{"formula": "product complex of the gas-phase ligand exchange Cu(iPr-amd) + SiH2Cl2 → CuCl + SiH2ClN(C(CH3)(NCH(CH3)2))(CH(CH3)2)", "case": "singlet; iPr-amd: N,N'-diisopropylacetamidinate", "xc": "ωB97X-D3(BJ)", "copper–nitrogen distance for the bond that the reaction cleaves [angstrom]": 1.93, "Cu-N MBO (bond broken on reaction)": 0.56, "silicon–chlorine distance for the bond that the reaction cleaves [angstrom]": 3.91, "Si-Cl MBO (bond broken on reaction)": 0.03, "Cu–Cl separation for the bond created by the reaction [angstrom]": 2.10, "bond order (Mayer) of the Cu–Cl bond formed on going from reactants to products": 0.96}
{"formula": "KHgAs", "sg": "P63/mmc, No. 194", "case": "crystal structure from r2SCAN", "xc": "r2SCAN", "remark": "without dispersion, so weakly bound layers or chains may lie too far apart; its Fermi surface is small, so slight doping could change this greatly; it has a gap, or nearly one, in some functional, so may be no metal", "mean Fermi velocity vF [×10⁵ m/s]": 4.88}
{"formula": "the bcc Mo(110) / 4 atomic planes of Mo2N (fcc metal with ordered N in half of its octahedral holes)(001) / bcc Mo(110) junction", "case": "listed from the bottom up, matched at 8:3:8 surface cells, strained by up to 3.2%, each crystal's close-packed rows turned from the last one's by 8° then 8°", "xc": "RPBE", "remark": "the same calculation in r2SCAN missed its lab check; an idealized interface; a layer is distorted or partly rebuilt; a lower structure may exist", "work of adhesion per unit area of the upper Mo to the Mo2N [J/m^2]": 3.46}
{"formula": "single Ag dopant replacing a host atom 4.1 Å under the Cu(111) surface", "xc": "RPBE on rescaled rev-vdW-DF2 geometries", "remark": "the same calculation in rev-vdW-DF2 missed its lab check on pure metals", "E_sub (Ag replacing Cu, solid Ag and Cu as references) [eV]": 0.45}
{"formula": "the gas-phase reaction PH2(hmds) → PH2 + hmds", "case": "hmds: bis(trimethylsilyl)amido", "xc": "ωB97M(2)//PBE0-D3(BJ)", "remark": "not checked against measurements", "bond dissociation enthalpy (BDE) at 298 K [kJ mol⁻¹]": 342.4}
{"formula": "C", "sg": "Fd-3m", "case": "Cl on C's site, charge +1", "xc": "PBEsol", "remark": "from a small supercell, whose images affect the defect strongly; the force constants are rough", "Cl–C stretching force constant for the 3 nearest C neighbors [eV/Å²]": 6.9, "bond-stretching force constant k between Cl and its 4th closest C atom [eV/Å²]": 7.7}
{"formula": "reaction ZrOBr2(g) + e⁻ → ZrOBr⁺(g) + Br(g) + 2e⁻", "xc": "B2GP-PLYP-D3(BJ)//ωB97X-D3(BJ)", "remark": "not checked against measurements", "0 K thermochemical limit for the reaction [eV]": 11.57}
{"formula": "H2O(a) → OH(a) + H(a) on NiAl(110)-Al/Ni", "xc": "r²SCAN+rVV10//rev-vdW-DF2", "remark": "not checked against measurements", "reaction energy E_rxn, non-interacting separate adsorbates [eV]": -0.61}